Computed values

[DFT (r2SCAN)] α-Al2O3 (R-3c), Ge on Al's site next to interstitial H, charge -1, C3 symmetry: H-Ge bond distance at the defect site = 1.479 Å, total spin magnetic moment = 1 μ_B
[DFT (r2SCAN)] diamond-cubic Ge, (H_i + Va_Ge) complex, at the experimental lattice parameters, charge state -3, C_3v symmetry (remark: the cell may be too small): d(H–Ge) at the defect (64-atom host supercell, 1 k-point) = 1.548 Å, total spin magnetic moment = 0 μ_B
[HSE06 at r2SCAN's lattice] zinc-blende SiGe (F-43m), interstitial F next to interstitial H, an ordered alloy, charge 0, C3v symmetry: d(H–Ge) at the defect (64-atom host supercell, 1 k-point) = 1.570 Å, d(F–Si) at the defect (64-atom host supercell, 1 k-point) = 1.699 Å